Formula; Symmetry; Case; Method; Remark; max. stable charge state q [e]; Lowest stable defect charge state [e]
ordered Ga0.75Al0.25P; P-43m; Nb incorporated on the Ga sublattice (Nb(Ga)), alloy with an ordered atomic arrangement; DD-RSH-CAM; a charge may not be stable; 2; -1